First-principles data

Ru (P63/mmc), Mo-O pair (Mo on Ru's site and interstitial O), 96-site supercell, 2.78 Å apart, sharing 3 host neighbours, O beside 4 Ru by RPBE on rescaled r2SCAN geometries (remark: not checked against measurements) → E_bind (> 0 attractive, < 0 repulsive) -0.003 eV
cubic Mo (molybdenum) (#229), B-F pair (interstitial B and F off-centre on a vacant Mo site), supercell: 108 sites, separation: 2.26 Å, shared host neighbors: none, Mo neighbors: 5 for B, 5 for F by RPBE on rescaled r2SCAN geometries (remark: not checked against measurements; may include binding to the vacancy beside F; the interaction reaches far, so further shells and periodic images may matter) → E_bind (> 0 attractive, < 0 repulsive) 1.709 eV